First-principles data

MnBr⁺ + O + 2e⁻ channel in electron ionization of gaseous MnOBr by PBE0-D3(BJ)//ωB97X-D3(BJ) (remark: not checked against measurements) => reaction threshold energy from thermochemistry at 0 K 11.68 eV
gas-phase dissociative ionization e⁻ + Mg(OH)(OiPr) → Mg(OH)⁺ + OiPr + 2 e⁻ by ωB97M-V//ωB97X-D3(BJ) (remark: not checked against measurements) => reaction threshold energy from thermochemistry at 0 K 11.46 eV
the gas-phase dissociative ionization e⁻ + TiH3 → TiH2⁺ (rearranged) + H + 2 e⁻ by r2SCAN-D4//ωB97X-D3(BJ) (remark: not checked against measurements) => reaction threshold energy from thermochemistry at 0 K 9.43 eV
gas-phase dissociative ionization e⁻ + GeHMeCl2 → GeHMeCl + Cl⁺ + 2 e⁻ by B2GP-PLYP-D3(BJ)//ωB97X-D3(BJ) (remark: not checked against measurements) => reaction threshold energy from thermochemistry at 0 K 17.06 eV
gas-phase DEA channel Si(NCO)2 + e⁻ → Si(NCO) + NCO⁻ by CCSD(T)//ωB97X-D3(BJ) (remark: not checked against measurements) => reaction threshold energy from thermochemistry at 0 K 1.17 eV
dissociative electron capture by gaseous WO(NH2) to give W(NH2)⁻ and atomic oxygen by PBE0-D3(BJ)//ωB97X-D3(BJ) (remark: not checked against measurements) => reaction threshold energy from thermochemistry at 0 K 6.83 eV
gas-phase dissociative ionization e⁻ + NMe2Pr → nPr⁺ (rearranged) + NMe2 + 2 e⁻, parent molecule: N,N-dimethylpropylamine by ωB97M-V//ωB97X-D3(BJ) => reaction threshold energy from thermochemistry at 0 K 10.36 eV
gas-phase dissociative electron attachment e⁻ + OMCTS → C7H21O4Si4⁻ (SMILES C[Si]1O[Si](C)(C)O[Si](C)(C)O[Si](C)(C)O1) + CH3, parent molecule: octamethylcyclotetrasiloxane by B2GP-PLYP-D3(BJ)//ωB97X-D3(BJ) (remark: not checked against measurements) => reaction threshold energy from thermochemistry at 0 K 2.69 eV
fragmentation of an isolated AlH3(AsH3) molecule into AlH3⁻ and AsH3 upon electron attachment by PBE0-D3(BJ)//ωB97X-D3(BJ) (remark: not checked against measurements) => reaction threshold energy from thermochemistry at 0 K 0.04 eV
gas-phase ion-pair formation e⁻ + SiH2Et2 → SiHEt2⁺ + H⁻ + e⁻ by B2GP-PLYP-D3(BJ)//ωB97X-D3(BJ) (remark: not checked against measurements) => reaction threshold energy from thermochemistry at 0 K 9.87 eV
the gas-phase dissociative electron attachment e⁻ + PdCl2(PMe3) → PdCl(PMe3)⁻ + Cl by ωB97M-V//ωB97X-D3(BJ) (remark: not checked against measurements) => reaction threshold energy from thermochemistry at 0 K 1.04 eV
gas-phase dissociative electron attachment e⁻ + SnCl3(NMe2) → SnCl2(NMe2)⁻ + Cl by ωB97M-V//ωB97X-D3(BJ) (remark: not checked against measurements) => reaction threshold energy from thermochemistry at 0 K 0.16 eV
GeH2(CF3)⁺ + H + 2e⁻ channel in electron ionization of gaseous GeH3(CF3) by ωB97M-V//ωB97X-D3(BJ) (remark: not checked against measurements) => reaction threshold energy from thermochemistry at 0 K 11.94 eV
gas-phase dissociative ionization e⁻ + Mg(OH)(OEt) → Mg(OH)⁺ + OEt + 2 e⁻ by r2SCAN-D4//ωB97X-D3(BJ) (remark: not checked against measurements; a structure keeps a stray imaginary mode) => reaction threshold energy from thermochemistry at 0 K 11.22 eV
ion-pair production in the gas phase (e + GaCl(OH) → GaCl⁺ + OH⁻ + e) by ωB97M-V//ωB97X-D3(BJ) (remark: not checked against measurements) => reaction threshold energy from thermochemistry at 0 K 10.19 eV
gas-phase dissociative electron attachment e⁻ + HfMe(NMe2)2 → Hf(NMe2)2 + CH3⁻ by PBE0-D3(BJ)//ωB97X-D3(BJ) (remark: not checked against measurements) => reaction threshold energy from thermochemistry at 0 K 3.13 eV
electron-impact fragmentation of RhH(CO)3 gas into the anion RhH(CO)2⁻ and the cation CO⁺ by CCSD(T)//ωB97X-D3(BJ) (remark: not checked against measurements) => reaction threshold energy from thermochemistry at 0 K 14.19 eV
gas-phase dissociative ionization e⁻ + HfF4(PMe3) → HfF3(PMe3)⁺ + F + 2 e⁻ by r2SCAN-D4//ωB97X-D3(BJ) (remark: not checked against measurements) => reaction threshold energy from thermochemistry at 0 K 12.21 eV
gas-phase dissociative electron attachment e⁻ + HfMeCl3 → HfCl3 + CH3⁻ by ωB97M-V//ωB97X-D3(BJ) (remark: not checked against measurements) => reaction threshold energy from thermochemistry at 0 K 3.36 eV
gas-phase dissociative electron attachment e⁻ + MoMeCl → MoCl + CH3⁻ by PBE0-D3(BJ)//ωB97X-D3(BJ) (remark: not checked against measurements) => reaction threshold energy from thermochemistry at 0 K 2.37 eV
fragmentation of an isolated FeO(OH) molecule into FeO⁻ and OH upon electron attachment by B2GP-PLYP-D3(BJ)//ωB97X-D3(BJ) (remark: not checked against measurements; a ground state's spin is unsure) => reaction threshold energy from thermochemistry at 0 K 2.53 eV
gas-phase dissociative ionization e⁻ + Nb(NtBu)Cl2 → NbCl2⁺ + NtBu + 2 e⁻ by B2GP-PLYP-D3(BJ)//ωB97X-D3(BJ) (remark: not checked against measurements) => reaction threshold energy from thermochemistry at 0 K 13.77 eV
gas-phase dissociative electron attachment e⁻ + tBuCl → CH3CCl(CH2)CH3⁻ (as loosely held pieces) + H, parent molecule: tert-butyl chloride by ωB97M-V//ωB97X-D3(BJ) (remark: not checked against measurements) => reaction threshold energy from thermochemistry at 0 K 1.21 eV
the gas-phase ion-pair formation e⁻ + SiHF2 → SiF2⁺ + H⁻ + e⁻ by r2SCAN-D4//ωB97X-D3(BJ) (remark: not checked against measurements) => reaction threshold energy from thermochemistry at 0 K 11.76 eV
dissociative electron ionisation of isolated Se(SiH3)Cl (products: SeCl, SiH3⁺, 2 e⁻) by CCSD(T)//ωB97X-D3(BJ) (remark: not checked against measurements) => reaction threshold energy from thermochemistry at 0 K 11.08 eV
gas-phase dissociative ionization e⁻ + SiCl2(NEtMe) → SiCl(NEtMe)⁺ + Cl + 2 e⁻ by ωB97M-V//ωB97X-D3(BJ) (remark: not checked against measurements) => reaction threshold energy from thermochemistry at 0 K 11.06 eV
gas-phase dissociative electron attachment e⁻ + ZrMe3 → ZrMe2⁻ + CH3 by r2SCAN-D4//ωB97X-D3(BJ) (remark: not checked against measurements) => reaction threshold energy from thermochemistry at 0 K 2.42 eV
gas-phase ion-pair formation e⁻ + Si(nPr)Cl3 → SiCl3⁻ + nPr⁺ (rearranged) + e⁻ by PBE0-D3(BJ)//ωB97X-D3(BJ) (remark: not checked against measurements) => reaction threshold energy from thermochemistry at 0 K 8.13 eV
the gas-phase ion-pair formation e⁻ + GaMeI → GaMe⁺ + I⁻ + e⁻ by B2GP-PLYP-D3(BJ)//ωB97X-D3(BJ) (remark: not checked against measurements) => reaction threshold energy from thermochemistry at 0 K 6.62 eV
gas-phase dissociative electron attachment e⁻ + RhCp(C4H6) → Rh(C4H6) + Cp⁻, ligand: butadiene by B2GP-PLYP-D3(BJ)//ωB97X-D3(BJ) (remark: not checked against measurements) => reaction threshold energy from thermochemistry at 0 K 2.98 eV
gas-phase ion-pair formation e⁻ + SeCl(OEt) → SeCl⁻ + OEt⁺ (rearranged) + e⁻ by B2GP-PLYP-D3(BJ)//ωB97X-D3(BJ) (remark: not checked against measurements) => reaction threshold energy from thermochemistry at 0 K 6.25 eV
gas-phase dissociative ionization e⁻ + BMe3 → BMe2 + CH3⁺ + 2 e⁻ by B2GP-PLYP-D3(BJ)//ωB97X-D3(BJ) (remark: not checked against measurements) => reaction threshold energy from thermochemistry at 0 K 14.09 eV